Computed values

## Na₂O (sodium oxide) (Fm-3m)
GGA-PBEsol results
isotropic average of the lattice thermal conductivity tensor at 300 K: 8.200 W/(m K)
isotropic average of the lattice thermal conductivity tensor at 300 K in the absence of isotopic disorder: 8.201 W/(m K)